rhombohedral NaSmS$_{2}$ [#166], (10$\bar{1}$4)-oriented surface
functional: DFT-r2SCAN
remark: 4f levels left out
E$_{vac}$ − E$_{VBM}$: 5.30 eV

monoclinic ScSbO$_{4}$ [#13], (11$\bar{1}$)-oriented surface
functional: DFT-r2SCAN
E$_{vac}$ − E$_{VBM}$: 7.35 eV

cubic SmCu3Fe4O12 [Im-3, cubic], (1 0 0) facet
functional: r²SCAN+U
remark: 4f levels left out
E$_{vac}$ − E$_{VBM}$: 5.67 eV

orthorhombic lanthanum dititanate [#36], (010)-oriented surface
functional: DFT-r2SCAN
E$_{vac}$ − E$_{VBM}$: 6.75 eV

monoclinic PdTiO$_{4}$ [#13], (110)-oriented surface
functional: DFT-r2SCAN
E$_{vac}$ − E$_{VBM}$: 6.96 eV

orthorhombic WTeO$_{6}$ [#74], (101)-oriented surface
functional: DFT-r2SCAN
E$_{vac}$ − E$_{VBM}$: 7.25 eV

monoclinic BeInAl$_{2}$SiN$_{5}$ [#9], (010)-oriented surface
functional: DFT-r2SCAN
E$_{vac}$ − E$_{VBM}$: 5.26 eV

orthorhombic strontium iodide (SrI$_{2}$) [#61], (211)-oriented surface
functional: DFT-r2SCAN
E$_{vac}$ − E$_{VBM}$: 6.40 eV